Calculated properties

Compound, Symmetry, Functional, Result
triclinic Ge4S5O3, "P1, #1", WC, cell volume per atom 20.5 A^3/atom
In4AlN5, R3m, PET-OMAD-S (machine-learned potential), lowest optical phonon frequency at Γ (imaginary shown as negative) 52.76 cm^-1